compound & space group & system & functional & remark & result \\
\hline
La/Sc co-doped CaTiO$_3$ perovskite (4 La replacing Ca and 4 Sc replacing Ti per 8 f.u.) & - & constant-strain, single-domain values at 0 K for one stress-free quasirandom P1 structure, pseudocubic axes ordered a ≤ b ≤ c & DFT (PBEsol) & the same calculation in r2SCAN+rVV10 missed its lab check; the perovskite cell's tilts and polarity may come from its cation order; seems to include a switch that may be irreversible; the cell is polar, so this may be a frozen ferroelectric's response; r2SCAN+rVV10 overestimates undoped CaTiO3's permittivity & large-signal ε$_r$ (E ∥ b, ±1 MV/cm) 90.0; polarisation response to a 1 MV/cm field along b, in the less polarisable sense 4.43 μC cm⁻²; b-axis energy storage density (ESD) at 1 MV/cm in the stiffer sense 2.06 J/cm³; change in polarization on applying 1 MV/cm along the softer of the ±b directions 11.32 μC cm⁻²; stored energy density ∫E dP from 0 to 1 MV/cm along b, on the softer side of the P–E curve 3.21 J/cm³ \\
alpha-aluminum(III) oxide & R$\bar{3}$c & O-site As, spin-polarized, total moment 0 μB at charge state +1 and 1 μB at charge state 0 & DD-r2SCAN & a lower electronic state was found; such values missed their lab check & vertical emission energy for radiative capture of an electron by the defect in charge state +1 2.63 eV; E$_{abs}$ for electron photoemission to the conduction band from q = 0 (vertical) 7.18 eV; vertical transition energy for radiative hole capture, initial charge state 0 2.97 eV; vertical optical transition energy for hole ionization at q = +1 7.52 eV \\